First-principles data

## ScC in R-3c
PBEsol results
density: 3.77 g/cm³
states at Fermi level: 0.60 per eV per atom
expt.: ScC (Fm-3m): density = 3.59 g/cm³

## cubic Nb-Bi compound Nb3Bi in Pm-3n, No. 223
r²SCAN+rVV10 results
density: 10.63 g/cm³
energy above competing phases: -27 meV/atom
cohesive energy: 5.75 eV/atom
states at Fermi level: 0.31 per eV per atom

## SrHg3Ti4O12 in Im-3
r2SCAN results
density: 7.76 g/cm³
cohesive energy: 5.24 eV/atom

## orthorhombic gold thallium antimonide Au2TlSb in Pmc2_1, No. 26
r2SCAN results
density: 11.07 g/cm³
cohesive energy: 2.94 eV/atom
states at Fermi level: 0.17 per eV per atom